According to DFT (LDA), InGaSb2 (space group P3m1) (remark: doubtful: it includes the strain energy of another functional's geometry) has a formation enthalpy of -0.09 eV atom⁻¹.

According to DFT-PBE, rhombohedral K₂TeCl₃Br₃ (space group R3m) has a m_h* (harmonic average over directions) of 1.557 m_0.

According to DFT-PBE, trigonal Ga₂AlP₃ (gallium aluminum phosphide) (space group P3m1) (shear strain of +2.4% between the [112̄0] and [11̄00] directions) has a m_e* of 0.39 m_0.

At the DFT-PBE level, trigonal nickel disilicide (NiSi₂) (space group P3̄m1) (remark: doubtful) shows a Fermi velocity averaged over the Fermi surface of 9.487 10⁵ m/s.